- ordered Ga0.875Al0.125As (F-43m), Cu in an interstitial position, atomically ordered alloy, growth limit most favourable to defect formation, copper chemical potential of 0 eV measured from the element: r²SCAN with HSE06 band edges (remark: a lower state may be missing; not checked against measurements) formation energy with Fermi level at valence band top (charge +1) 0.89 eV, formation energy with Fermi level in mid gap 1.63 eV